{"formula": "clean Ru(0001) surface", "case": "C atom (in C2H5Ga; bonded to 2 H, C and Ga) of reacted GaEt3 (split into C2H5Ga (on Ru) and 2 × C2H5 (on Ru)), areal coverage of 0.99 per square nanometer", "xc": "PBEsol ΔSCF on r2SCAN+rVV10 geometries", "remark": "its lab check passed, but had no case like this; other products may be lower", "core-level C 1s binding energy (from the Fermi level, calibrated to one measured line) [eV]": 283.88}
{"formula": "a-SiO2 (4.1 Si-CH3/nm²)", "case": "C atom (in C11H20O2; bonded to 4 C; one of 2 alike) of reacted 2,2,6,6-tetramethyl-3,5-heptanedione (enol) (turned into C12H23O2 (with CH3 from the slab, on Si)), areal coverage of 0.34 per square nanometer", "xc": "PBEsol ΔSCF on r2SCAN+rVV10 geometries", "remark": "its lab check passed, but had no case like this; one small patch, and a learned potential made the glass; other products may be lower", "core-level C 1s binding energy (from the vacuum level of the adsorbate-free surface, calibrated to one measured line) [eV]": 289.82}
{"formula": "hydroxylated m-HfO2(-111) slab with 2.3 singly coordinated and 2.3 bridge-bonded OH groups per nm² of surface", "case": "C atom (in C5MoO5; bonded to O and Mo; C-O 1.15 Å, C-Mo 1.97 Å) of the adsorbed product of the step Mo(CO)6 → Mo(CO)5* + CO, areal coverage of 0.76 per square nanometer", "xc": "PBEsol ΔSCF on r2SCAN+rVV10 geometries", "remark": "its lab check passed, but had no case like this; the product may have lower forms", "core-level C 1s binding energy (from the vacuum level of the adsorbate-free surface, calibrated to one measured line) [eV]": 291.51}